First-principles data

Compound & Space group & System & Theory & Remark & Result \\
\hline
CuLa$_2$Si & R3m, no. 160 & neutral O$_\text{i}$, simulation box of 32 atoms & HISS & - & density of states within about 0.4 eV of the Fermi energy 0.514 states/eV per atom \\
BaSrFe2Rh2P4 & C222 & - & MACE-MPA-0 (machine-learned potential) & - & enthalpy of formation -0.9 eV/atom \\
Li2TlAlSe4 & I-4 & - & WC & - & computed largest spacing between adjacent energy levels near the Fermi level 1.505 eV; computed occupied-unoccupied gap 1.505 eV \\
TiCrAlC & P-6m2 & neutral Al vacancy (next to 6 Al and 6 Cr), 32-atom cell, from the pure elements & hybrid DFT (HSE06) & doubtful: it includes the strain energy of another functional's geometry & E$_f$ -2.9 eV \\
VHfBr$_6$ & P$\bar{3}$1m, no. 162 & S$_\text{Br}$, 1 out of 18 & HLE16 & - & cell spin magnetic moment 8 μB; maximum local spin moment 2.922 μB \\
KNa2CrO4 & I-42m & (100) surface, 14.4 Å film & DFT (r2SCAN) & - & net magnetization 0.1 μB per atom \\
Zn$_3$Cd$_2$Be$_2$S$_7$ & Cm, no. 8 & neutral Vac$_\text{S}$ (next to 1 Be, 1 Cd and 2 Zn), vs. pure elements, 42 atoms/cell & DFT (PBEsol) & - & E$_f$ 3.3 eV \\
Zn$_6$Pt$_3$Ba$_2$(10$\bar{1}$0) surface & P$\bar{6}$2m, no. 189 & d$_{slab}$ = 20.3 Å & DFT (r2SCAN) & - & mean distance to the closest neighbouring atom 2.673 Å; vertical distance between the film's topmost and bottommost nuclei 18.47 Å; shortest interatomic distance d$_{min}$ 2.472 Å \\
La2AsBi & R-3m & - & r2SCAN+SOC & doubtful: the average over energy may be far from the value at the Fermi level itself, and can even change the other way & density of states within about 0.4 eV of the Fermi energy 0.189 states/eV per atom \\
Pd$_2$La$_3$Si$_2$N$_3$(100) surface & I4/mmm, no. 139 & d$_{slab}$ = 5.8 Å & DFT (r2SCAN) & - & work function Φ 2.7 eV \\
Rh$_6$Sc$_2$B(111) surface & Fm$\bar{3}$m, no. 225 & d$_{slab}$ = 18.3 Å & hybrid DFT (HSE06) & doubtful: it includes the strain energy of another functional's geometry & specific surface energy 2.3 J/m^2 \\
FeTa$_3$S$_6$ & P6$_3$22, no. 182 & - & optPBE-vdW & - & density of states within about 0.4 eV of the Fermi energy 0.346 states/eV per atom; DOS spin polarization near E$_F$ 0.61 %; maximum local spin moment 0.421 μB \\